Calculated properties

HSE06 run on bridgmanite (magnesium metasilicate) in No. 62, Si-site Sn, x_Sn = 25% finished: calculated widest gap in the density of states around EF = 6.183 eV, calculated highest occupied to lowest unoccupied eigenvalue gap = 6.183 eV [experiment: undoped MgSiO3 (enstatite, Pbca): band gap 8.8 eV (300 K, normal-incidence specular reflectance)]
PBE0 run on Bi2Se3O10 in C2/c, Te substituting for Se (4-fold site), 1 in 6 finished: calculated widest gap in the density of states around EF = 4.871 eV, calculated highest occupied to lowest unoccupied eigenvalue gap = 4.871 eV
HSE06 run on TaNbWMo3 in P21/m, (100) surface, 13.5 Å film finished: workfunction = 4.57 eV
r2SCAN run on Ti2NbAl9 in No. 139, Ti-site Sc, sublattice concentration 1/8 finished: cell parameter a = 3.835 angstrom, cell parameter along the c axis = 25.84 angstrom, average of the 12 shortest interatomic distances from the doping site = 2.860 angstrom, ΔV/V (per-atom volumes) = 0.916 %
PET-MAD-S 1.6 (machine-learned potential) run on YRh2As2 in P4/nmm finished: compression modulus = 146 GPa
r²SCAN+rVV10 run on CrRh3 in No. 221, (111) surface, d_slab = 6.5 Å finished: net magnetization = 0.47 μB/atom
r²SCAN+D3(BJ) run on Hf3Zr2S8Te2 in Cm, sheet, 1 layer finished: ΔEf = -1.63 eV atom⁻¹
PBEsol run on Fe2Ir2Rh2Pt3 in No. 8 (remark: not the ground state) finished: average volume per atom = 13.7 Å³/atom